With r²SCAN+rVV10, we obtain for Ni(001) deposited on TiO2-ended SrTiO3(001) (remark: this method failed a lab check: a work of adhesion's change between two substrates) a reversible work per unit area to separate the interface into two free surfaces of 1.89 J m⁻², a Wad (capped at 2γ_metal) of 1.89 J m⁻² and a Young contact angle θY of 111 degrees.
Calculations on Cu(111) deposited on YF3(001) with r²SCAN+rVV10 yield an interfacial distance of 1.99 Å.
Calculations on amorphous SiO2/largely crystalline HfO2 with an oxide layer of 50% Pr and 50% W with r²SCAN with HSE06's opening (remark: a learned potential made the glass; 4f levels left out) yield a theoretical slab band gap of 4.054 eV.
With r²SCAN+rVV10, we obtain for tetragonal ZnGeAs2(101) grown on tetragonal CdSnP2(101), lattice match 3 (remark: not checked against measurements) a VBO (ZnGeAs2 − CdSnP2) of 0.40 eV and a CBO (ZnGeAs2 − CdSnP2) of 0.16 eV.